DFT results

At the revPBE level, hexagonal AuPbO2 [P6_3/mmc, #194] (remark: doubtful: it includes the strain energy of another functional's geometry) shows an enthalpy of formation of -0.5 eV atom⁻¹.